Calculated properties

formula  space group  theory  heat of formation [eV per atom]  measured
silver gold telluride Ag11Au5Te8  C2  r2SCAN+rVV10  -0.1  -
BiRuO3F2  C2/c  r²SCAN  -1.5  -
Sn5Te4  P-3m1  r2SCAN+rVV10  -0.2  -
nickel antimonide Ni11Sb  P-3m1  GGA-PBEsol  0.0  -
zinc beryllium oxide Zn3Be2O5  Pmmm  r²SCAN  -2.0  -
strontium cadmium oxide SrCd2O3  P-3m1  r²SCAN  -1.8  -
D8m V5Si3  -  r²SCAN  -0.6  formation enthalpy -395 kJ/mol
molybdenum gallium carbide Mo3GaC2  P-6m2  r²SCAN  -0.1  -